Calculated properties

Within PBEsol, a (001)-oriented film of ZrTi$_3$Nb$_3$ (≈15-Å-thick layer, indices in the ordered crystal's lattice basis) is found to have a density of states within about 0.2 eV of the Fermi level of 1.517 states/eV per atom.
Mn$_2$Sn$_3$Pb in Fmm2, #42 was studied in PBEsol, where its density of states within about 0.4 eV of the Fermi level equals 0.655 states/eV per atom, its spin polarisation near the Fermi level equals -22.46 %, its largest spin moment on one atom equals 2.402 μB and its energy of mixing from MnSn2 and MnPb2 in the I4/mcm structure equals 24.80 meV/atom.
Within rev-vdW-DF2, La$_2$GeBr$_2$ in C2/m, #12 is found to have a shear modulus (Hill average) of 13.81 GPa, a Young's modulus (Hill average) of 34.94 GPa and a Poisson's ratio (Hill average) of 0.265.
A Bi-on-vanadium substitution (Bi$_{\mathrm{V}}$) (next to 6 Se) in Hf$_3$V$_2$Se$_9$Te in P3m1, #156 (1-in-6 replacement) was studied in vdW-DF-cx (remark: doubtful: it includes the strain energy of another functional's geometry), where its substitution energy equals 1.28 eV.